DFT results

Formula & Space group & Method & Remark & Enthalpy of mixing ΔH$_{mix}$ from the Fmmm end members Pd$_6$CoAl$_2$ and Pt$_6$CoAl$_2$ [meV per atom] \\
\hline
PdPt5CoAl2 & Fmm2 & r2SCAN meta-GGA & doubtful: the cells may be in different spin or electronic states, so their differences needn't come from the stated change & -5.313 \\